Computed values

Task: estimate the r²SCAN+rVV10 result for an m-Hf0.5Zr0.5O2 (-111) slab in vacuum (P21/c, 5 cation layers) (Hf and Zr on alternating planes, each surface covered with 3 H2O per 44 Å² cell) (remark: not checked against measurements).
Answer: surface stress f along the 6.73 Å cell axis (f > 0 for tension) 1.11 N/m, surface stress perpendicular to the 6.73 Å cell edge (tensile positive) 1.13 N/m and shear surface stress abs(f_12) (axis 1 along the 6.73 Å lattice vector) 0.00 N/m